Q: What does WC give for CdCl2-type cobalt chloride?
A: The maximum spin magnetic moment on a single atom is 2.444 μ_B.
As measured, CoCl2 (R-3m) has an ordered moment of 3 μB (rhombohedral, for Co, neutron diffraction).

Q: What does PBE+U give for MnFeGa2F10 (C2/m)?
A: The maximum spin magnetic moment on a single atom is 4.702 μ_B.

Task: estimate the DFT-PBE result for a C_N center in Al3NO3 (R-3m) (1 in 4).
Answer: maximum spin magnetic moment on a single atom 0.412 μ_B

Q: What does PBE+U give for Ca3MnO4 (C2/m)?
A: The maximum spin magnetic moment on a single atom is 4.578 μ_B.